Calculated properties

Calculations on a Mo(Ti)× center in TiMoNi₂Al₄ [#25] (supercell size: 32 atoms) with DFT-r2SCAN yield a N(E) within ~0.4 eV of E_F of 0.566 states/eV per atom.
With mBEEF, we obtain for a Zr(Ca) center (12-fold site) in Ca₃Pd₉B₂Sn [#164] (1/6 substitution) a N(E) within ~0.4 eV of E_F of 0.331 states/eV per atom.
With DFT (LDA), we obtain for La₂ScRh₄P₃ [#115] a N(E) within ~0.4 eV of E_F of 0.598 states/eV per atom.
With vdW-DF-C09, we obtain for a Sn(Al) center in CoPtNi₂Al₄ [#139] (1/16 substitution) a N(E) within ~0.4 eV of E_F of 0.548 states/eV per atom, a near-E_F spin polarization of -6.11 %, a total magnetization of the cell of 1.454 μ_B and a largest local spin magnetic moment μ_spin of 0.342 μ_B.
Calculations on a Ge(C) center (site 1 of 2) in Ta₄InC₃ [#194] (with 16.7% germanium) with HLE17 yield a N(E) within ~0.4 eV of E_F of 0.442 states/eV per atom.
Calculations on a P(S) center (6-fold site) in Nb₃S₄ [#176] (1/16 substitution) with DFT-PBEsol yield a N(E) within ~0.4 eV of E_F of 0.409 states/eV per atom.
With DFT-PBEsol, we obtain for a Bi(Sn) center (9-fold site) in Y₃NiSn₅ [#157] (1/15 substitution) a N(E) within ~0.4 eV of E_F of 0.600 states/eV per atom.
With r2SCAN+SOC, we obtain for a Cu(Zn) center in ZrAgZn₂ [#123] (1/16 substitution) a N(E) within ~0.4 eV of E_F of 0.538 states/eV per atom.